compound & space group & system & method & remark & result \\
\hline
epsilon-tantalum nitride & P$\bar{6}$2m & K$_{Ta}$ (6-fold site), site fraction 1/18 & r²SCAN+rVV10+SOC & - & density of states within about 0.4 eV of the Fermi level 0.178 states/eV per atom \\
CaZn2GaAl & I-4m2 & Cd substituting for Zn, 1 in 10 & HSE06 & - & density of states within about 0.4 eV of the Fermi level 0.300 states/eV per atom \\
Ta2NbMoS8 & Pmm2 & Br substituting for S (next to 2 Mo and 1 Ta), 1 in 16 & LDA & - & density of states within about 0.4 eV of the Fermi level 0.466 states/eV per atom \\
Ba3SrPd2Ag6Ga8 & Fmm2 & - & PBEsol & - & density of states within about 0.4 eV of the Fermi level 0.560 states/eV per atom; energy of mixing from Ba2PdAg3Ga4 and Sr2PdAg3Ga4 in the P-4m2 structure 0.038 meV/atom \\
orthorhombic ordered Ag$_7$Sn$_{0.5}$Ge$_{0.5}$ & Amm2 & - & PBEsol & - & density of states within about 0.4 eV of the Fermi level 0.294 states/eV per atom \\
rhombohedral InPd$_5$ & R32 & - & HSE06 & - & density of states within about 0.4 eV of the Fermi level 0.539 states/eV per atom \\
orthorhombic ordered Ta$_{0.25}$Nb$_{0.75}$Mo & Pmmm & Pb$_{Mo}$ (next to 4 Nb and 4 Ta), site fraction 1/16 & PBEsol & - & density of states within about 0.4 eV of the Fermi level 0.680 states/eV per atom \\
Ta3B2 & P4/mbm & Te substituting for B, 1 in 12 & vdW-DF3-opt1 & - & density of states within about 0.4 eV of the Fermi level 0.274 states/eV per atom \\
tetragonal ordered Hf$_{0.25}$Zr$_{0.5}$Ti$_{0.25}$N & P4mm & Mo$_{Zr}$ (site 1 of 2), site fraction 1/8 & r2SCAN & - & density of states within about 0.4 eV of the Fermi level 0.358 states/eV per atom \\
monoclinic Ge$_2$IrPd$_3$Si$_2$ & Pm & As$_{Ge}$ (site 2 of 2), 25% As substitution & HSEsol & - & density of states within about 0.4 eV of the Fermi level 0.204 states/eV per atom \\
Hf6NiTe2 & P31m & - & HSE06 & - & density of states within about 0.4 eV of the Fermi level 0.465 states/eV per atom \\
orthorhombic Ba$_3$Cu$_2$Fe$_2$O$_5$Se$_2$ & Fmmm & - & PBEsol & not the ground state; doubtful: it relaxed to a cell whose proportions differ from the given one's by over 8% & density of states within about 0.4 eV of the Fermi level 0.391 states/eV per atom; spin polarisation near the Fermi level -22.09 %; largest spin moment on one atom 3.128 μB \\